DFT results

Formula	System	Functional	Bader atomic charge q(Ir) in the electronic ground state [e]	QTAIM charge of Ir in the presence of the core hole, including the hole's charge [e]
clean Ir(111) surface	surface Ir atom (bonded to 9 Ir, and to Hf of the adsorbate; level with the adsorbate-free surface's top heavy atom; one of 2 alike) beside intact adsorbed Hf(NEtMe)4, adsorption density 0.63 nm⁻²	r²SCAN on r²SCAN+rVV10 geometries	-0.30	-0.42